Simulation summary

* MgV2O6 (magnesium metavanadate) in C2/m, monoclinic: r2SCAN meta-GGA lowest optical phonon at the zone centre (negative if imaginary) 108.8 cm⁻¹
* Mg2Zn2CdS5 in Cm: PET-OMAD-S+D3(BJ) (machine-learned potential) energy of formation -1.07 eV per atom
* In2PSb in R3m, rhombohedral, under an applied pressure of 1.5 GPa: v2-sregTM density of states within about 0.2 eV of the Fermi level 0.034 states/eV per atom
* CuSr2LiAs2 in P-6m2, hexagonal: PET-MAD-S 1.6 (machine-learned potential) (remark: without LO-TO splitting) top optical phonon 419 cm⁻¹
* Cd2ZnSeSTe in C2: Stillinger-Weber (force field) shear modulus (Hill average) 29.86 GPa, Young's modulus (Hill average) 76.59 GPa, highest zone-centre vibration of the computed cell 405.5 cm⁻¹, energy of mixing from Cd2ZnS2Te and Cd2ZnSe2Te in the Imm2 structure 1.347 meV/atom, Poisson's ratio (Hill average) 0.283, longitudinal speed of sound in a polycrystal 4.253 km/s
* CuPd2Cd in Fm-3m, cubic: DFT (PBEsol) elastic constant C44 80.08 GPa, Poisson's ratio (Hill average) 0.394
* CsPH2 in Imm2, orthorhombic: HSE06 hybrid DFT calculated smallest direct gap 2.893 eV
* Na2K4AsSb in P-6m2, hexagonal: DFT (PBEsol) energy of formation -0.40 eV per atom